[r2SCAN] TiSi2 in Fddd, freestanding (111) thin film (t = 1.24 nm), a shortest and c longest, 20-atomic-layer slab, Si termination on both sides, each cut 0.28 Å above the next Si plane, 300 K, current ∥ [1-10], atomic-sphere projection (remark: partly reconstructed from the ideal cut): G_layer/G_total (ballistic, layer 1 from the top, Si) = 2.4 %, G_layer/G_total (ballistic, layer 2 from the top, Si) = 3.0 %, G_layer/G_total (ballistic, layer 3 from the top, Si) = 2.2 %, G_layer/G_total (ballistic, layer 4 from the top, Ti) = 13.7 %, G_layer/G_total (ballistic, layer 5 from the top, Ti) = 13.2 %, G_layer/G_total (ballistic, layer 6 from the top, Si) = 1.2 %
[r2SCAN] Rh in Fm-3m, freestanding (100) thin film (t = 1.14 nm), slab of 6 atomic layers, ordered H adlayer (6.9 atoms/nm²) on the top surface, 300 K, transport along [011], projected onto atomic spheres: ballistic conductance projected onto the H adsorbate, normalized to the total = 0.1 %, layer-resolved ballistic conductance fraction (layer 1 from the top) = 16.1 %, layer-resolved ballistic conductance fraction (layer 2 from the top) = 16.4 %, layer-resolved ballistic conductance fraction (layer 3 from the top) = 15.7 %, layer-resolved ballistic conductance fraction (layer 4 from the top) = 15.9 %, layer-resolved ballistic conductance fraction (layer 5 from the top) = 17.9 %
[r2SCAN] NiSi in Pnma, freestanding [010]-oriented nanowire, 1 nm in diameter,, 22 atoms per unit cell, composition Ni11Si11, T = 300 K, transport along the wire axis, projected onto atomic spheres (remark: another spin state competes): proportion of the total ballistic conductance G_bal on atoms with reduced coordination = 74.0 %
[r2SCAN] CuAl2 in I4/mcm, freestanding (101) thin film (t = 1.12 nm), 18-atomic-layer slab, Al-terminated on both sides, unrelaxed spacing of 0.34 Å to the subsurface Cu layer, T = 300 K, transport along [1-1-1], projected onto atomic spheres (remark: partly reconstructed from the ideal cut): G_layer/G_total (ballistic, layer 7 from the top, Al) = 3.6 %, G_layer/G_total (ballistic, layer 8 from the top, Cu) = 9.8 %, G_layer/G_total (ballistic, layer 9 from the top, Al) = 4.3 %
[r2SCAN] NiAl in Pm-3m, freestanding (110) thin film (t = 3.04 nm), slab of 15 atomic layers, ordered N adlayer (8.6 atoms/nm²) on the top surface, 300 K, transport along [001], projected onto atomic spheres (remark: the adsorbed layer is unstable against desorbing as molecules): layer-resolved ballistic conductance fraction (layer 12 from the top, mixed Al–Ni plane) = 6.5 %, layer-resolved ballistic conductance fraction (layer 13 from the top, mixed Al–Ni plane) = 7.0 %, layer-resolved ballistic conductance fraction (layer 14 from the top, mixed Al–Ni plane) = 7.1 %, layer-resolved ballistic conductance fraction (layer 15 from the top, mixed Al–Ni plane) = 7.7 %
[r2SCAN] Cu in Fm-3m, free-standing 0.72 nm thick (100) film, 4 atomic layers, with 7.8 N atoms/nm² adsorbed in an ordered layer on the top face, 300 K, current along [011], by projection on atomic spheres (remark: the adsorbed layer is unstable against desorbing as molecules): ballistic conductance projected onto the N adsorbate, normalized to the total = 6.4 %, layer-resolved ballistic conductance fraction (layer 1 from the top) = 16.4 %, layer-resolved ballistic conductance fraction (layer 2 from the top) = 20.9 %, layer-resolved ballistic conductance fraction (layer 3 from the top) = 27.6 %, layer-resolved ballistic conductance fraction (layer 4 from the top) = 28.6 %
[r2SCAN] NiSi2 in Fm-3m, free-standing 4.04 nm thick (111) film, 39 atomic layers, both faces Si-terminated and cut 0.78 Å above the next Ni layer, 300 K, current along [10-1], by projection on atomic spheres: G_layer/G_total (ballistic, layer 31 from the top, Si) = 1.5 %, G_layer/G_total (ballistic, layer 32 from the top, Ni) = 5.2 %, G_layer/G_total (ballistic, layer 33 from the top, Si) = 1.3 %, G_layer/G_total (ballistic, layer 34 from the top, Si) = 1.4 %, G_layer/G_total (ballistic, layer 35 from the top, Ni) = 4.4 %, G_layer/G_total (ballistic, layer 36 from the top, Si) = 1.1 %
[r2SCAN] CoSi2 in Fm-3m, freestanding [110]-oriented nanowire, 1.32 nm in diameter,, 41 atoms per unit cell, composition Co14Si27, T = 300 K, transport along the wire axis, projected onto atomic spheres (remark: magnetic here, unlike the bulk, perhaps spuriously; functionals differ widely on its moments; its moments gain little, and may vanish with more k-points; another spin state competes): proportion of the total ballistic conductance G_bal on atoms with reduced coordination = 79.0 %
[r2SCAN] MoSi2 in I4/mmm, freestanding (001) thin film (t = 1.17 nm), 9 atomic planes, both surfaces ending in Si 1.29 Å above the adjacent Mo plane as cut, ordered H overlayer adsorbed on the upper surface at 9.7 atoms nm⁻², current in the [010] direction at 300 K, from atomic-sphere projections: ballistic conductance projected onto the H adsorbate, normalized to the total = 0.6 %, G_layer/G_total (ballistic, layer 1 from the top, Si) = 2.9 %, G_layer/G_total (ballistic, layer 2 from the top, Mo) = 42.0 %, G_layer/G_total (ballistic, layer 3 from the top, Si) = 1.3 %, G_layer/G_total (ballistic, layer 4 from the top, Si) = 2.1 %, G_layer/G_total (ballistic, layer 5 from the top, Mo) = 17.3 %
[r2SCAN] CoSi in P213, freestanding (100) thin film (t = 0.66 nm), 12 atomic planes, top and bottom Co/Si-terminated and truncated 0.87 Å above the next Co/Si plane, ordered H adatoms on the top face at a coverage of 5.2 nm⁻², 300 K, in-plane transport along the better-conducting <100> axis, site-projected within atomic spheres (remark: magnetic here, unlike the bulk, perhaps spuriously): G_layer/G_total (ballistic, layer 12 from the top, Co) = 16.2 %
[r2SCAN] RhAl in Pm-3m, free-standing 1.12 nm thick (111) film, 13 atomic layers, both faces Al-terminated, 300 K, current along [10-1], by projection on atomic spheres: G_layer/G_total (ballistic, layer 7 from the top, Al) = 1.5 %
[r2SCAN] PtAl in P213, free-standing 1.22 nm thick (100) film, 10 atomic layers, both faces Al/Pt-terminated and cut 0.92 Å above the next Al/Pt layer, 300 K, current along the more conductive in-plane <100> axis, by projection on atomic spheres: layer-resolved ballistic conductance fraction (layer 7 from the top, mixed Al–Pt plane) = 9.2 %, layer-resolved ballistic conductance fraction (layer 8 from the top, mixed Al–Pt plane) = 9.3 %, layer-resolved ballistic conductance fraction (layer 9 from the top, mixed Al–Pt plane) = 13.4 %, layer-resolved ballistic conductance fraction (layer 10 from the top, mixed Al–Pt plane) = 13.0 %